DFT results

Q: What does DFT-PBE give for the (110) surface of CoNi4Al5 in P4/m (13.7 Å slab)?
A: The density of states within about 0.2 eV of the Fermi energy is 0.552 states/eV per atom, the electron spin polarization in an energy window around EF is 3.04 % and the maximum site-projected spin moment is 0.241 μB.

Task: estimate the DFT-PBEsol result for the (11-20) surface of wurtzite ZnS (5.7 Å slab).
Answer: ionization potential (IP) 6.2 eV
Experimentally, ZnS (phase not stated) has an ionisation energy of 7.5 eV (photothreshold).

Task: estimate the DFT-r2SCAN result for InSn4 in Ccce (remark: doubtful: it includes the strain energy of another functional's geometry).
Answer: E_form 0.2 eV atom⁻¹

Q: What does DFT-PBE give for ScGa3Al4N8 in R-3m?
A: The average volume per atom is 9 A^3/atom.